Calculated properties

[rev-vdW-DF2//r2SCAN+rVV10] (0001) surface of wurtzite CoO bearing 5.7 bridging OH groups per square nanometre, representing cobalt native oxide, reaction O-[C6H11]* + MoCl5 → O-MoCl4* + [C6H11]Cl* at a full inhibitor layer of 3-hexyne (bound by hexyne + H* → C6H11*; 2.8 per nm²), less one molecule per cell,, 1.40 nm² cell (remark: not checked against measurements; other bonds change too; this method nearly closes the oxide's gap): reaction energy (from the separated reactants to the adsorbed products) = -2.54 eV
[r2SCAN+rVV10] clean TiN(100), reaction [C6H5N]H* + AlHMe2 → [C6H5N]AlHMe* + CH4 (AlHMe2 = hydridodimethylaluminium) at a full inhibitor layer of aniline (bound by aniline → C6H6N* + ½ H2; 4.5 per nm²), 1.78 nm² cell: reacting H-C distance at the transition state = 1.46 Å, reacting Al-N distance at the transition state = 1.92 Å, reacting N-H distance at the transition state = 1.27 Å, reacting Al-C distance at the transition state = 2.77 Å
[transition-state theory on r2SCAN+rVV10] methylated amorphous SiO2 (a model of SiOCH), with 2.8 Si-CH3 and 1.4 OH per nm², tricarbonyl(trimethylenemethane)ruthenium adsorbed on a full inhibitor layer of (tert-butyl)(dimethylamino)dimethylsilane (bound by SiMe2(tBu)(NMe2) + H* → SiC6H15* + C2H7N; 0.7 per nm²), 1.45 nm² cell, gas at 10 Pa (remark: not checked against measurements; one patch of a glass that a learned potential made; the slab may have a lower form; with estimated vibrations): log10 of the equilibrium fractional coverage by the intact molecule, ignoring reactions (250 °C) = -8.9
[transition-state theory on r2SCAN+rVV10] bare Cu(111), bis(cyclopentadienyl)dimethylhafnium adsorbed on a full inhibitor layer of acetylacetone (enol) (bound by Hacac → C5H7O2* + ½ H2; 2.7 per nm²), 1.48 nm² cell, gas at 10 Pa (remark: not checked against measurements; with estimated vibrations): log10 of the equilibrium fractional coverage by the intact molecule, ignoring reactions (250 °C) = -8.6
[transition-state theory on HSE06-D3(BJ)//r2SCAN+rVV10] hydroxylated hexagonal La2O3(0001) (10.0 OH/nm²), reaction MoCl5 → MoCl4* + Cl* at a full inhibitor layer of aniline (bound by aniline + OH* → C6H6N* + H2O; 3.3 per nm²), 1.20 nm² cell, gas at 10 Pa (remark: not checked against measurements; a higher saddle may lie on the way; an unconfirmed saddle; other bonds change too; the adsorbed precursor is ionized, so this holds only at about one per cell; the inhibitors move aside, over an unknown barrier; the slab has a lower form; the surface has many forms, and lower ones may exist; with estimated vibrations): log10 of the rate constant of the reaction from the adsorbed state in s⁻¹ (400 °C) = 6.8
[transition-state theory on r2SCAN+rVV10] bare W(110), MoCl5 adsorbed on a full inhibitor layer of acetone (bound by acetone → C3H5O* + ½ H2; 4.7 per nm²), 1.48 nm² cell (remark: not checked against measurements; each molecule is taken to wait as the bound ion; the adsorbed precursor is ionized, so this holds only at about one per cell; with estimated vibrations): Arrhenius activation energy of molecular desorption (400 °C) = 1.80 eV, log10 of the prefactor of molecular desorption in s⁻¹ (400 °C) = 16.8, log10 of the rate constant of molecular desorption in s⁻¹ (250 °C) = -0.6, log10 of the rate constant of molecular desorption in s⁻¹ (400 °C) = 3.3, log10 of the rate constant of molecular desorption in s⁻¹ (550 °C) = 5.8
[transition-state theory on optB88-vdW//r2SCAN+rVV10] clean ruthenium (0001) surface, tricarbonyl(trimethylenemethane)ruthenium adsorbed on a full inhibitor layer of 1,2-ethanedithiol (bound by ethanedithiol → C2H5S2* + ½ H2; 3.2 per nm²), 1.57 nm² cell (remark: not checked against measurements; with estimated vibrations): log10 of the rate constant of molecular desorption in s⁻¹ (150 °C) = 12.7
[transition-state theory on r2SCAN+rVV10] hydroxylated monoclinic HfO2(-111), with 2.3 terminal OH and 2.3 bridging OH per nm², reaction Ru(tmm)(CO)3 → Ru(tmm)(CO)2* + CO (Ru(tmm)(CO)3 = tricarbonyl(trimethylenemethane)ruthenium) at a full inhibitor layer of (dimethylamino)trimethylsilane (bound by SiMe3(NMe2) + H* → SiC3H9* + C2H7N; 3.1 per nm²), less one molecule per cell,, 1.31 nm² cell, gas at 10 Pa (remark: not checked against measurements; the reference layer relaxed to a lower form; with estimated vibrations): log10 of the prefactor of the reaction from the adsorbed state in s⁻¹ (250 °C) = 14.4, log10 of the rate constant of the reaction from the adsorbed state in s⁻¹ (250 °C) = -10.1
[transition-state theory on rev-vdW-DF2//r2SCAN+rVV10] (0001)-oriented wurtzite ZnO with a hydroxyl-terminated surface carrying 5.6 bridged OH groups/nm², reaction Hf(NMe2)4 → Hf(NMe2)3* + NMe2* (Hf(NMe2)4 = tetrakis(dimethylamido)hafnium) at a full inhibitor layer of aniline (bound by aniline + OH* → C6H6N* + H2O; 4.9 per nm²), 1.44 nm² cell, gas at 10 Pa (remark: not checked against measurements; from a constrained structure, not a true saddle; the polar slab has an unscreened field; with estimated vibrations): log10 of the rate constant of the reaction from the adsorbed state in s⁻¹ (250 °C) = -71.3
[r2SCAN+rVV10] H/Si(110) (1 H on each first-layer Si), reaction MoCl5 → MoCl5* (in which the surface's Si-Si bond parts), 1.25 nm² cell: length of the new Cl-Si bond in the product = 2.16 Å
[transition-state theory on r2SCAN+rVV10] W-terminated WC(0001), bare, reaction Hf(NEtMe)4 → C12H31HfN4* + H* (by C-H scission; Hf(NEtMe)4 = tetrakis(ethylmethylamido)hafnium), 0.88 nm² cell, gas at 10 Pa (remark: this method missed its lab check on sticking probabilities; a lower, reacted state exists; crowded by its periodic images): Arrhenius activation energy of the reaction from the adsorbed state (250 °C) = 0.27 eV, log10 of the prefactor of the reaction from the adsorbed state in s⁻¹ (250 °C) = 12.4, log10 of the rate constant of the reaction from the adsorbed state in s⁻¹ (250 °C) = 9.7, log10 of the reverse rate constant in s⁻¹ (250 °C) = 3.7, log10 of the reaction probability per collision (250 °C) = 0.0
[ωB97M-V//r2SCAN+rVV10 with a CCSD(T) cluster correction] amorphous Si3N4 with 4.3 NH2 and 4.3 NH per nm², carrying the product of N-H* + MoO2(acac)2 → N-MoO2(acac)* + Hacac, reaction MoO2(acac)* + H2 → MoHO2* + Hacac, 2.33 nm² cell (remark: not checked against measurements; its edge-sharing tetrahedra may be unusually reactive; one patch of a glass that a learned potential made; the precursor's own reaction is doubtful; the reference surface relaxed to a lower form; the slab has a lower form): transition-state energy (relative to the separated reactants) = 1.55 eV, reaction energy (from the separated reactants to the adsorbed products) = 1.04 eV
[transition-state theory on HSE06-D3(BJ)//r2SCAN+rVV10] amorphous Al2O3 with 7.2 OH per nm², reaction ZnEt2 → ZnEt* + Et* (ZnEt2 = diethylzinc), 1.11 nm² cell, gas at 10 Pa (remark: r2SCAN+rVV10 missed its lab check on sticking probabilities; an approximate top, which may be no true saddle; one patch of a glass that a learned potential made; other bonds change too; the slab has a lower form; with estimated vibrations): log10 of the rate constant of the reaction from the adsorbed state in s⁻¹ (250 °C) = 1.7
[r2SCAN+rVV10] adsorbate-free (111) surface of CoSi2 whose outermost trilayer is Si-Co-Si, tricarbonyl(trimethylenemethane)ruthenium adsorbed on a full inhibitor layer of (dimethylamino)trimethylsilane (bound by SiMe3(NMe2) → SiC5H14N* + H*; 2.7 per nm²), less one molecule per cell,, 1.10 nm² cell: shortest distance from the molecule's H to an inhibitor's H = 2.09 Å, height of the precursor's Ru above the undisturbed layer's top heavy atom = -0.5 Å, net Bader charge of the adsorbed molecule = -0.05 e
[transition-state theory on HSE06-D3(BJ)//r2SCAN+rVV10] H-terminated Si0.5Ge0.5(100)-(2×1) (one H per dimer atom), (tert-butyl)phosphine adsorbed, 1.22 nm² cell (remark: not checked against measurements; one random arrangement of the alloy): log10 of the rate constant of molecular desorption in s⁻¹ (150 °C) = 11.6, log10 of the rate constant of molecular desorption in s⁻¹ (250 °C) = 12.5, log10 of the rate constant of molecular desorption in s⁻¹ (350 °C) = 13.1
[transition-state theory on optB88-vdW//r2SCAN+rVV10] Cu2O(100) with 5.6 bridging OH per nm² (a model of copper's native oxide), carrying the product of Ru(cymene)(chd) → C16H21Ru* + H* (by C-H scission, and then H2O leaves to the gas, taking the surface's OH with it), H2 adsorbed, 1.43 nm² cell, gas at 10 Pa (remark: not checked against measurements; the precursor's own reaction is doubtful): log10 of the equilibrium fractional coverage by the intact molecule, ignoring reactions (250 °C) = -8.0
[transition-state theory on optB88-vdW//r2SCAN+rVV10] amorphous MoO3 with 4.1 OH per nm² (a model of molybdenum's native oxide), reaction O-H* + MoO2Cl2 → O-MoO2Cl* + HCl at a full inhibitor layer of acetic acid (bound by AcOH + OH* → C2H3O2* + H2O; 4.1 per nm²), less one molecule per cell,, 1.46 nm² cell, gas at 10 Pa (remark: not checked against measurements; a structure isn't fully relaxed; from a constrained structure, not a true saddle; one patch of a glass that a learned potential made; the reference layer relaxed to a lower form; with estimated vibrations): log10 of the net rate per site in s⁻¹, ignoring competing reactions (250 °C) = 1.8, log10 of the net rate per site in s⁻¹, ignoring competing reactions (400 °C) = 1.2, log10 of the net rate per site in s⁻¹, ignoring competing reactions (550 °C) = 0.8
[r2SCAN+rVV10] AlN(0001), with NH2 on three in four of the top Al atoms and NH3 on the rest, carrying the product of N-H* + Mo(NMe2)4 → N-Mo(NMe2)3* + HNMe2, H2 adsorbed, 1.00 nm² cell (remark: not checked against measurements; the polar slab has an unscreened field; the precursor's own reaction is doubtful; the reference surface relaxed to a lower form): molecular adsorption energy (negative if bound) = -0.09 eV